Calculated properties

At the WC level, a Nb-for-Sn substitution in ordered Sn₀.₅Si₀.₅O₂ (P4̄2₁m) (1 out of 4) (remark: doubtful: it includes the strain energy of another functional's geometry) shows an energy of substitution of -3.07 eV.
According to DFT-PBEsol, a Cl-for-Te substitution in ordered Cd₀.₅Hg₀.₅S₀.₅Te₀.₅ (R3m) (1 out of 7) has an energy of substitution of -0.85 eV.
At the vdW-DF-C09 level, Al substituting for Ga (site 4 of 4) in Ga4TeSeS2 (P3m1) (1 in 16) (remark: doubtful: it includes the strain energy of another functional's geometry) shows an energy of substitution of -0.54 eV.
At the DFT-PBE level, a La-for-Sr substitution in cubic Laves phase SrPt₂ (1 out of 8) shows an energy of substitution of -0.69 eV.
At the PET-MAD-S 1.6 (machine-learned potential) level, a Cd-for-Al substitution (next to 4 P) in ordered In₀.₅Al₀.₅P₀.₇₅As₀.₂₅ (Pmm2) (1 out of 8) shows an energy of substitution of 1.23 eV.
According to vdW-DF-cx, a Sn-for-Ti substitution in ZrTi₂N₃ (P3̄m1) (1 out of 8) (remark: doubtful: it includes the strain energy of another functional's geometry) has an energy of substitution of 7.04 eV.
At the DFT-PBE level, a Nb-for-Zr substitution in Zr₄H₇O (P4̄3m) (1 out of 8) shows an energy of substitution of 1.52 eV.
At the DFT-PBEsol level, a Ga-for-Pb substitution (site 1 of 3) in ordered PbS₀.₂Se₀.₈ (C2/m) (1 out of 15) shows an energy of substitution of 0.87 eV.
According to DFT-PBE, a Cd-for-Ga substitution in CuPt-ordered In₀.₅Ga₀.₅As (R3m) (1 out of 7) (remark: doubtful: it includes the strain energy of another functional's geometry) has an energy of substitution of 0.80 eV.
At the rev-vdW-DF2 level, a Bi-for-Te substitution in ordered HfSSe₀.₅Te₀.₅ (P3m1) (1 out of 4) (remark: doubtful: it includes the strain energy of another functional's geometry) shows an energy of substitution of 1.56 eV.
According to optB88-vdW, a Ge-for-B substitution in InBP₂ (P4̄m2) (1 out of 8) (remark: doubtful: it includes the strain energy of another functional's geometry) has an energy of substitution of 0.05 eV.
At the PBE+D3(BJ) level, P substituting for Te in WHfS2Te2 (P-6m2) (1 in 8) shows an energy of substitution of 0.32 eV.
According to DFT-PBE, a Zr-for-Ta substitution in TiTaCo₆ (P4/mmm) (1 out of 4) (remark: doubtful: it includes the strain energy of another functional's geometry) has an energy of substitution of 0.46 eV.
At the DFT (LDA) level, Pb substituting for Ga (site 1 of 2) in defect chalcopyrite ZnGa2Te4 (I-4) (1 in 10) (remark: doubtful: it includes the strain energy of another functional's geometry) shows an energy of substitution of 1.30 eV.
At the MACE-MPA-0 (machine-learned potential) level, a Fe-for-Cu substitution (site 1 of 5) in Cu₇Zn (P2/m) (1 out of 28) shows an energy of substitution of 0.71 eV.
According to PET-OMAD-S (machine-learned potential), a Ga-for-Al substitution in AlCu (R3̄m) (1 out of 16) has an energy of substitution of 0.11 eV.
At the DFT-r2SCAN level, an Au-for-Cu substitution in LaCu₂Ge₂ (I4/mmm) (1 out of 10) shows an energy of substitution of -0.08 eV.
According to PET-MAD-S 1.6 (machine-learned potential), an In-for-Ga substitution (next to 4 Sb) in Ga₂AlAsSb₂ (P2₁) (1 out of 8) has an energy of substitution of 0.23 eV.
At the MACE-MPA-0 (machine-learned potential) level, a Mo-for-Ta substitution in WC-type TaC (1 out of 18) shows an energy of substitution of 0.23 eV.
At the MACE-MPA-0 (machine-learned potential) level, a P-for-O substitution in OsO₂ (P4₂/mnm) (1 out of 16) shows an energy of substitution of 2.66 eV.
At the MACE-MPA-0 (machine-learned potential) level, a S-for-As substitution in GaAs (I4̄m2) (biaxial ε∥ = -3% on (001), doping level 1/16) shows an energy of substitution of -0.25 eV.
At the DFT-PBE level, Br substituting for Se in PtSeTe (P3m1) (1 in 9) (remark: doubtful: it relaxed to a cell whose proportions differ from the given one's by over 8%) shows an energy of substitution of 0.28 eV.
At the DFT-PBE level, an Al-for-Si substitution in Ge₅Si (P3m1) (1 out of 4) shows an energy of substitution of 0.23 eV.
At the PBE+D3(BJ) level, an As-for-Se substitution (5-fold site) in ordered Sb₂S₁.₅Se₁.₅ (Pmc2₁) (1 out of 12) shows an energy of substitution of 1.48 eV.
According to MACE-MPA-0 (machine-learned potential), a S-for-Br substitution in ordered ThNBr₀.₅Cl₀.₅ (P2₁/m) (1 out of 4) has an energy of substitution of 0.74 eV.
At the DFT-PBEsol level, C substituting for B in hexagonal ReB2 (P63/mmc) (1 in 16) shows an energy of substitution of 1.46 eV.
At the PBE+D3(BJ) level, a P-for-S substitution (next to 3 Ta) in TaWS₄ (P6̄m2) (1 out of 16) shows an energy of substitution of 2.20 eV.
At the DFT-r2SCAN level, a Zn-for-Al substitution in ordered CuIn₀.₅Al₀.₅O₂ (R3̄m) (1 out of 4) shows an energy of substitution of 4.16 eV.
According to PET-OMat-S (machine-learned potential), a Sb-for-Ge substitution (site 2 of 5) in ordered Ge₂.₅Si₂.₅C (Pm) (1 out of 20) has an energy of substitution of 0.20 eV.
At the PET-OMat-S (machine-learned potential) level, a Sb-for-Ge substitution in CeCu₂Ge₂ (I4/mmm) (1 out of 10) shows an energy of substitution of 0.33 eV.
At the DFT-r2SCAN level, As substituting for Ge in WSiGe (Pmmn) (1 in 8) shows an energy of substitution of 0.43 eV.
According to LAK, N substituting for O in PdCoOS (R3m) (1 in 7) (remark: doubtful: it includes the strain energy of another functional's geometry) has an energy of substitution of 3.63 eV.